DFT results

r²SCAN+rVV10 run on H–Si(100)(2×1) with one Si–H bond per dimer atom, band of the rock of CH2 bonded to C and N (mixed with the rock of CH3 bonded to C; 6 modes per cell) at the reacting site after the step Si-H* + Hf(NEt2)4 → Si-Hf(NEt2)3* + HNEt2, 1.2 nm² per periodic cell (remark: the product may have lower forms) finished: intensity-weighted mean harmonic frequency = 790 cm^-1, harmonic frequency with H replaced by D = 589 cm^-1